Computed values

crystal & space group & case & method & remark & result \\
\hline
AgCdAlTe3 & Cm & Cd vacancy & hybrid DFT (HSE06) & further charges may be stable & (-/2-) double acceptor level above the valence band 0.30 eV; (-/2-) double acceptor level below the conduction band 1.03 eV \\
MgHg$_2$S$_3$ (magnesium mercury sulfide) & Cmc2$_1$, orthorhombic & mercury-on-sulfur antisite & DD-RSH-CAM & - & (2+/+) double donor level above the valence band 2.13 eV; (2+/+) double donor level below the conduction band 0.08 eV; (+/0) donor level above the valence band 2.13 eV; (+/0) donor level below the conduction band 0.08 eV \\
InGa$_2$Sb$_3$ (indium gallium antimonide) & Cc, monoclinic & tin substituting for indium & r2SCAN+rVV10 with HSE06 band edges & - & (+/0) donor level above the valence band 0.64 eV; (+/0) donor level below the conduction band 0.00 eV \\
RhSbAs & P21/c & Te on As's site & r2SCAN with HSE06 band edges & further charges may be stable & (+/0) donor level above the valence band 0.58 eV; (+/0) donor level below the conduction band 0.01 eV \\
CaSiB$_2$O$_6$ & R-3, rhombohedral & vacant calcium site & r2SCAN with HSE06 band edges & - & (4+/3+) transition level above the valence band 0.24 eV; (4+/3+) transition level below the conduction band 7.61 eV; (-/2-) double acceptor level above the valence band 2.47 eV; (-/2-) double acceptor level below the conduction band 5.38 eV \\
4H-SiC & P63mc & Be on Si's site next to Ge on Si's site & hybrid DFT (HSE06) & Be_Si–Ge_Si(+1) may not be converged; at or just beyond a band edge in HSE06 & (+/0) donor level above the valence band -0.08 eV; (+/0) donor level below the conduction band 3.22 eV \\
α-Al2O3 & R-3c & N on O's site next to Zr on Al's site & hybrid DFT (HSE06) & N_O–Zr_Al(+4) may not be converged; the host may rearrange around N_O–Zr_Al(+4) & (4+/2+) transition level above the valence band 0.86 eV; (4+/2+) transition level below the conduction band 7.25 eV \\
Y4GeO8 & Pnma & Cl on O's site, site 4c at 0.12 0.25 0.78 & r2SCAN with HSE06 band edges & - & (+/-) transition level above the valence band 3.57 eV; (+/-) transition level below the conduction band 1.44 eV \\
cassiterite (SnO$_2$) & - & nitrogen substituting for oxygen next to nitrogen substituting for oxygen & DFT (r2SCAN) & - & (3+/2+) triple donor level above the valence band 0.67 eV; (2+/0) transition level above the valence band 0.97 eV; (0/-) acceptor level above the valence band 1.52 eV; (-/2-) double acceptor level above the valence band 2.01 eV \\
columbite Nb$_2$MgO$_6$ & - & interstitial magnesium & hybrid DFT (HSE06) & - & (2+/+) double donor level above the valence band 4.04 eV; (2+/+) double donor level below the conduction band 1.27 eV \\
CdCuAgSiTe$_4$ & I-4, tetragonal & lithium substituting for cadmium & r2SCAN+rVV10 with HSE06 band edges & - & (0/-) acceptor level above the valence band 0.04 eV; (0/-) acceptor level below the conduction band 1.13 eV \\
Al2Ge2O7 & C2/c & Ge vacancy & r2SCAN with HSE06 band edges & further charges may be stable & (2+/+) double donor level above the valence band 1.56 eV; (2+/+) double donor level below the conduction band 4.06 eV; (+/0) donor level above the valence band 2.36 eV; (+/0) donor level below the conduction band 3.26 eV; (0/2-) transition level above the valence band 2.75 eV; (0/2-) transition level below the conduction band 2.88 eV \\